orthorhombic CsYZnSe3 (Cmcm) by PBE => energy of formation -1.4 eV/atom
orthorhombic GePS (P222_1) by r²SCAN+D4 => volume 23 Å³/atom
Na5Cr2Nb3O10 (R3m) by r2SCAN => largest atomic moment 2.41 μB, magnetisation 0.00 T, lead of parallel spins over the best other order -37.5 meV per magnetic atom
tetragonal AlPCl8 (P-4) by PBE => calculated least direct gap 2.65 eV